Computed values

SrAl4O7 (#15), antimony replacing aluminum (site 2 of 2), site fraction 1/16; r²SCAN; substitution energy 5.93 eV
Sr2MnWO6 (#14), neutral oxygen vacancy defect (site 1 of 3), 40-atom host supercell; r²SCAN (remark: not the ground state); net spin moment of the cell 18 μB; largest spin moment on one atom 4.257 μB